Calculations on the gas-phase dissociative electron attachment e⁻ + ZnMe(nBu) → ZnMe⁻ + nBu with CCSD(T)//ωB97X-D3(BJ) (remark: not checked against measurements) yield an E_th (thermochemical, 0 K) of 2.23 eV.
With CCSD(T)//ωB97X-D3(BJ), we obtain for the gas-phase reaction e + ZnBr2 → ZnBr + Br⁺ + 2e (remark: not checked against measurements) an E_th (thermochemical, 0 K) of 15.58 eV.
Calculations on the gas-phase DI process e⁻ + CF3CF2CH3 → 2e⁻ + C2F5⁺ + CH3 (parent molecule: 1,1,1,2,2-pentafluoropropane) with r2SCAN-D4//ωB97X-D3(BJ) yield an E_th (thermochemical, 0 K) of 13.18 eV.
Calculations on the gas-phase dissociative ionization e⁻ + SnMe3(OSiMe3) → SnMe3⁺ + OSiMe3 + 2 e⁻ with PBE0-D3(BJ)//ωB97X-D3(BJ) (remark: not checked against measurements) yield an E_th (thermochemical, 0 K) of 10.46 eV.
Calculations on the polar dissociation of an isolated CHFClBr molecule to CFClBr⁺ and H⁻ by electron impact with r2SCAN-D4//ωB97X-D3(BJ) (remark: not checked against measurements) yield an E_th (thermochemical, 0 K) of 11.31 eV.
With PBE0-D3(BJ)//ωB97X-D3(BJ), we obtain for the dissociative attachment process e + RhH(PF3)3 → H + Rh(PF3)3⁻ in the gas phase (remark: not checked against measurements) an E_th (thermochemical, 0 K) of -0.07 eV.
Calculations on the gas-phase dissociative ionization e⁻ + Hf(OiPr) → Hf + OiPr⁺ (rearranged) + 2 e⁻ with PBE0-D3(BJ)//ωB97X-D3(BJ) (remark: not checked against measurements; an atom's spin-orbit lowering may be too small) yield an E_th (thermochemical, 0 K) of 10.84 eV.
With PBE0-D3(BJ)//ωB97X-D3(BJ), we obtain for the gas-phase ion-pair formation e⁻ + ReO(OMe) → Re(OMe)⁺ + O⁻ + e⁻ (remark: not checked against measurements) an E_th (thermochemical, 0 K) of 12.68 eV.